LAK run on trigonal Ge2Si in P31m, neutral Ge-site vacancy (next to 4 Ge), 36-atom supercell (remark: doubtful: the moment doesn't fit the electron count, so bands are partly filled on this k-mesh) finished: calculated energy separation between the highest filled and lowest empty states = 0.000 eV
PBEsol run on rhombohedral NdNaSe2 in R-3m, (11-20) surface plane, 6.3 Å thick layer finished: highest spin magnetic moment among all atomic sites = 3.190 μB
PBEsol run on tetragonal ordered Ba0.75Sr0.25Mg in P4/mmm, neutral Mg-site vacancy (14-fold site), 32-atom supercell finished: electronic density of states near the Fermi level (within about 0.4 eV) = 0.993 states/eV per atom
HISS run on tetragonal Al2Hf3 in P4_2/mnm, (100) surface plane, 3.7 Å thick layer (remark: doubtful: it includes the strain energy of another functional's geometry) finished: surface formation energy = 2.3 J/m2
HISS run on orthorhombic AgKCsSb in Ama2 finished: conduction-band effective mass = 0.36 mₑ
r2SCAN run on rhombohedral AlY3O6 in R-3, neutral O-site vacancy (next to 1 Al), 40-atom supercell finished: maximum atomic displacement in the host lattice = 0.040 Å
PBEsol run on cubic Cs3TeO4F in P-43m finished: calculated E_g = 3.1 eV
PBEsol run on ZrTiCoPd, (110) film, about 8 Å thick (on the ordered crystal's own axes) finished: lattice parameter a = 4.171 Å, lattice constant b = 6.974 Å, ⟨d_NN⟩ = 2.505 Å, thickness between the outermost atoms = 6.406 Å